Within r2SCAN+U+rVV10, trigonal Mg4NiO4(OH)2 [P-3m1] is found to have a Ni 3d PDOS per atom integrated over occupied states of 8.2, a centroid of the occupied Ni 3d PDOS (E_VBM = 0) of -2.57 eV, an O 2p PDOS per atom integrated over occupied states of 5.4, a centroid of the occupied O 2p PDOS (E_VBM = 0) of -2.88 eV, a H 1s PDOS per atom integrated over occupied states of 0.3 and a centroid of the occupied H 1s PDOS (E_VBM = 0) of -6.94 eV.

CaCo2Ga9 [P6/mmm] was studied in r2SCAN, where its average interband ε₂ between 800 and 2500 nm equals 25.

Within r2SCAN, Cu4ZrSe4 [I-42m] is found to have a Cu–Se nearest-neighbor distance of 2.44 Å and a Zr–Se nearest-neighbor distance of 2.54 Å.

Within r2SCAN, PtAgAu2 [Cmmm] is found to have a reflectance at 450 nm of 56 %, a reflectance at 550 nm of 59 %, a reflectance at 633 nm of 63 % and a reflectance at 650 nm of 63 %.

Within r2SCAN, LiSnF3 [R3m] is found to have a m* of holes parallel to the (001) plane of 2.2 m_e and a m_h* (∥ c) of 2.6 m_e.

cubic RbAt [Fm-3m] was studied in r2SCAN+rVV10, where its formation energy from the elements equals -1.5 eV per atom.

Within r2SCAN+rVV10, triclinic C14H14O5 [P-1] is found to have a formation energy from the elements of -0.3 eV per atom.

Sc3InS [Pm-3m] was studied in r2SCAN, where its ε_2 at 0.5 eV excluding the intraband (Drude) term equals 21, its ε_2 at 0.75 eV excluding the intraband (Drude) term equals 11, its ε_2 at 1 eV excluding the intraband (Drude) term equals 10, its ε_2 at 1.25 eV excluding the intraband (Drude) term equals 17, its ε_2 at 1.5 eV excluding the intraband (Drude) term equals 24 and its ε_2 at 2 eV excluding the intraband (Drude) term equals 24.

Within HSE06, monoclinic Na2HTeSO5F3 [P2_1/c] is found to have a calculated minimum direct band gap of 5.57 eV, a calculated fundamental gap including spin–orbit effects of 5.49 eV and a calculated SOC-corrected minimum direct gap of 5.49 eV.

Within r2SCAN+rVV10, rhombohedral Gd2(C3H2O6)3·6H2O [R32] is found to have a CBM effective mass of 17.00 m_e.

Within r2SCAN, orthorhombic AgAu3Sn [Cmcm] is found to have an Ag-4d N(E_F) per eV per Ag atom of 0.049, an Au-5d N(E_F) per eV per Au atom of 0.071, a Sn-5s N(E_F) per eV per Sn atom of 0.11 and a Sn-5p N(E_F) per eV per Sn atom of 0.34.

Within r2SCAN, monoclinic Li2La3Pb4 [C2/m] is found to have an average interband ε₂ between 800 and 2500 nm of 21.